DFT results

r²SCAN gives trigonal ZnPtTeO6 (space group P-31c) (T = 600 K) a Λ_median of heat-carrying phonons of 18 nm, a median speed of heat-carrying phonons of 2.9 km/s and a median phonon lifetime (heat-carrying modes) of 6.3 ps.

r²SCAN gives cubic ordered In0.125Ga0.875As (space group F-43m) (T = 300 K) a Λ_median of heat-carrying phonons of 260 nm, a median speed of heat-carrying phonons of 2.4 km/s and a median phonon lifetime (heat-carrying modes) of 85 ps.

r²SCAN predicts that cubic Ba2GaSbO6 (space group Fm-3m) (T = 300 K) has a Λ_median of heat-carrying phonons of 23 nm, a median speed of heat-carrying phonons of 3.3 km/s and a median phonon lifetime (heat-carrying modes) of 7.6 ps.

r²SCAN+rVV10 gives Ge2SeS (space group Pmc21) (at 600 K) a Λ_median of heat-carrying phonons of 13 nm, a median speed of heat-carrying phonons of 1.9 km/s and a median phonon lifetime (heat-carrying modes) of 6.3 ps.

r²SCAN+U gives PtCrSbO6 (space group P42nm) (at 300 K) a Λ_median of heat-carrying phonons of 130 nm, a median speed of heat-carrying phonons of 3.6 km/s and a median phonon lifetime (heat-carrying modes) of 29 ps.

r²SCAN gives trigonal MnCoGe (space group P3m1) (T = 600 K) a Λ_median of heat-carrying phonons of 5.0 nm, a median speed of heat-carrying phonons of 2.7 km/s and a median phonon lifetime (heat-carrying modes) of 1.7 ps.

r²SCAN+rVV10 predicts that HfZr2Se6 (space group P-3m1) (at 600 K) has a Λ_median of heat-carrying phonons of 26 nm, a median speed of heat-carrying phonons of 2.4 km/s and a median phonon lifetime (heat-carrying modes) of 7.8 ps.

r²SCAN+rVV10 predicts that hexagonal PrBr3 (space group P63/m) (T = 300 K) has a Λ_median of heat-carrying phonons of 10 nm, a median speed of heat-carrying phonons of 1.7 km/s and a median phonon lifetime (heat-carrying modes) of 5.4 ps.